{"compound": "atomic F on the Si-terminated Mo3Si(110) surface", "system": "the most weakly bound atom of an adsorbed layer of 10.3 F atoms/nm² (7 per cell), with the others left on the surface, most stable site", "method": "rev-vdW-DF2", "remark": "metastable, as a structure with another adatom moved lies lower", "height of F above the clean surface's top atoms [Å]": 1.30, "distance from F to the nearest Mo [Å]": 1.90, "distance from F to the nearest other F of the layer [Å]": 2.68, "Bader charge of F [e]": -0.57}